Computed values

## C13H22SSi2 [P-1, #2]
r2SCAN+rVV10 results
elastic modulus c11: 12.0 GPa
elastic modulus c12: 3.8 GPa
elastic modulus c13: 5.0 GPa
elastic modulus c22: 13.9 GPa
elastic modulus c23: 4.0 GPa
elastic modulus c33: 24.0 GPa

## AgIn8 intermetallic [I4/mmm, #139]
r2SCAN results
elastic modulus c11: 52.7 GPa
elastic modulus c12: 43.4 GPa
elastic modulus c13: 39.1 GPa
elastic modulus c33: 61.1 GPa
elastic modulus c44: 4.5 GPa
elastic modulus c66: 5.9 GPa

## PdCu2Zn5 [I4/mmm]
r2SCAN results
elastic modulus c11: 179 GPa
elastic modulus c12: 87.7 GPa
elastic modulus c13: 130 GPa
elastic modulus c33: 139 GPa
elastic modulus c44: 85.0 GPa
elastic modulus c66: 50.0 GPa

## HfTe [Pnma]
r2SCAN results
elastic modulus c11: 136 GPa
elastic modulus c12: 79.5 GPa
elastic modulus c13: 77.8 GPa
elastic modulus c22: 142 GPa
elastic modulus c23: 57.7 GPa
elastic modulus c33: 169 GPa

## Hf2Ir6B (hafnium iridium boride) [Fm-3m, #225]
r2SCAN results
elastic modulus c11: 496 GPa
elastic modulus c12: 201 GPa
elastic modulus c44: 172 GPa

## Mn2FeWO6 (manganese iron tungsten oxide) [P1, #1]
r2SCAN+U results
elastic modulus c45: -5.9 GPa
elastic modulus c46: -6.2 GPa
elastic modulus c56: 7.1 GPa

## BaAu2In5 intermetallic [C2/m, #12]
r2SCAN results
elastic modulus c11: 83.6 GPa
elastic modulus c12: 41.5 GPa
elastic modulus c13: 45.1 GPa
elastic modulus c22: 109 GPa
elastic modulus c23: 39.1 GPa
elastic modulus c33: 63.4 GPa

## KNO2 [Cm, #8]
r2SCAN results
elastic modulus c11: 20.9 GPa
elastic modulus c12: 6.0 GPa
elastic modulus c13: 15.3 GPa
elastic modulus c22: 39.5 GPa
elastic modulus c23: 22.7 GPa
elastic modulus c33: 27.4 GPa